Simulation summary

The (111) surface of L12 Pt3In (Pm-3m) (6.9 Å film) was studied in HSE06 hybrid DFT, where its E_vac − E_F equals 5.0 eV. An As_Se^0 center in a sheet of AsClSe (calculated in a cell of 36 atoms) was studied in DFT-LDA, where its E_vac − E_F equals 6.0 eV. Within r2SCAN+SOC, the (001) surface of Zr2Ti2N3 (C2/m) (15.3 Å film) is found to have an E_vac − E_F of 3.5 eV. The (101) surface plane of Co4Cu (I4/m, #87) (8.9 Å thick) was studied in r2SCAN+rVV10, where its E_vac − E_F equals 4.2 eV. Within HSE06 hybrid DFT, the (100) surface plane of Bi2HgSn2 (P-1, #2) (13.2 Å thick) is found to have an E_vac − E_F of 4.2 eV. The (010) surface plane of Ca2CdPt2 (Immm, #71) (8.7 Å thick) was studied in DFT (PBEsol), where its E_vac − E_F equals 3.5 eV. A (110) thin film of Cu2PdSc2 (slab thickness of about 12 Å, surface indexed in the ordered cell) was studied in DFT (PBEsol), where its E_vac − E_F equals 3.8 eV. The (110) surface plane of Au3Mg2Ti (P4/mmm, #123) (4.5 Å thick) was studied in DFT (PBEsol), where its E_vac − E_F equals 4.0 eV. The (110) surface plane of Rh4Sr3Zn2 (C2/m, #12) (8.0 Å thick) was studied in rev-vdW-DF2, where its E_vac − E_F equals 3.2 eV. A 2D form of Nb2NiS4Se2 (C2/m, #12) (2L) was studied in SG4, where its E_vac − E_F equals 5.3 eV. The (100) surface plane of Ag3SiTe4 (I-42m, #121) (9.2 Å thick) was studied in r2SCAN meta-GGA (remark: doubtful: the cells may differ in a second way, such as a distortion that only some of them made, so their differences needn't come from the stated change), where its E_vac − E_F equals 4.5 eV. Within r2SCAN meta-GGA, the (100) surface plane of AlGa3La (I4mm, #107) (9.0 Å thick) is found to have an E_vac − E_F of 3.9 eV. The (100) surface of LuPd2Si (Pnma) (7.1 Å film) was studied in HSE06 hybrid DFT, where its E_vac − E_F equals 4.5 eV. The (001) surface plane of GaLa2Te (Cmcm, #63) (8.7 Å thick) was studied in mBEEF, where its E_vac − E_F equals 2.9 eV. The (001) surface plane of AsPd8Zn2 (Immm, #71) (19.7 Å thick) was studied in HSE06 hybrid DFT, where its E_vac − E_F equals 4.9 eV. The (10-10) surface of AgAl5 (P-3m1) (9.9 Å film) was studied in r2SCAN+SOC, where its E_vac − E_F equals 4.2 eV. Within HSE06 hybrid DFT, the (11-20) surface plane of Cu2GeSnY2 (P3m1, #156) (8.7 Å thick) is found to have an E_vac − E_F of 3.6 eV. The (110) surface plane of rock-salt gallium monotelluride (Fm-3m, #225) (4.1 Å thick) was studied in HSE06 hybrid DFT, where its E_vac − E_F equals 4.9 eV. Within HSE06 hybrid DFT, the (010) surface of η-AuSn4 (Ccce) (17.6 Å film) is found to have an E_vac − E_F of 4.1 eV. Within DFT (PBEsol), a Sc_Ta center in a sheet of MoS2TaTe2 (site fraction 1/6) (remark: doubtful) is found to have an E_vac − E_F of 4.8 eV. The (10-10) surface plane of As2La3S (P-3m1, #164) (11.1 Å thick) was studied in r2SCAN+SOC, where its E_vac − E_F equals 3.4 eV. Within vdW-DF-cx, the (100) surface of D022 NbAl3 (I4/mmm) (9.6 Å film) is found to have an E_vac − E_F of 4.2 eV. Within HSE06 hybrid DFT, the (001) surface plane of AlIn2Sb3 (Pmmn, #59) (10.5 Å thick) is found to have an E_vac − E_F of 4.3 eV. The (110) surface of Zr2ZnIn (P4/mmm) (4.3 Å film) was studied in DFT-LDA, where its E_vac − E_F equals 3.5 eV. The (11-20) surface plane of Ag2CaGa (R-3m, #166) (11.3 Å thick) was studied in HSE06 hybrid DFT, where its E_vac − E_F equals 3.8 eV. Within r2SCAN meta-GGA, a (0001) thin film of Ni3Ta (t ≈ 13 Å, outermost Ni atoms replaced with Co) (remark: doubtful) is found to have an E_vac − E_F of 5.1 eV. Within HSE06 hybrid DFT, the (10-10) surface plane of InNi2Y (P6_3/mmc, #194) (3.8 Å thick) is found to have an E_vac − E_F of 3.1 eV. Within HSE06 hybrid DFT, the (10-10) surface plane of Co3SiTa2 (P6_3/mmc, #194) (8.3 Å thick) is found to have an E_vac − E_F of 4.5 eV. A (10-10) thin film of Ag6LaSr2 (film thickness ca. 14 Å, Miller–Bravais indices {11-20} in the underlying hexagonal lattice) was studied in DFT (PBEsol), where its E_vac − E_F equals 3.3 eV. The (11-20) surface plane of Al2Mo4TaW (R-3m, #166) (11.1 Å thick) was studied in r2SCAN+SOC, where its E_vac − E_F equals 4.6 eV. Within r2SCAN meta-GGA, the (110) surface plane of In3Ir (Pnma, #62) (5.5 Å thick) is found to have an E_vac − E_F of 4.3 eV. The (0001) surface of Fe2Ni7 (P-31m) (6.0 Å film) was studied in optB88-vdW, where its E_vac − E_F equals 4.8 eV.